Task: estimate the r2SCAN+rVV10 result for an Ir substitutional on Al in Al₂SbAs in P4̄m2 (ordered phase of the alloy).
Answer: net atomic charge of Ir from Bader analysis, defect charge state +2 -0.42 e, net atomic charge of Ir from Bader analysis, defect charge state +1 -0.42 e, net atomic charge of Ir from Bader analysis, defect charge state 0 -0.45 e and net atomic charge of Ir from Bader analysis, defect charge state -1 -0.53 e

Task: estimate the r2SCAN result for Ir on In's site in InAlP2 in P-4m2 (remark: this charge state isn't settled).
Answer: net atomic charge of Ir from Bader analysis, defect charge state 0 -0.17 e, net atomic charge of Ir from Bader analysis, defect charge state -1 -0.22 e and net atomic charge of Ir from Bader analysis, defect charge state -2 -0.29 e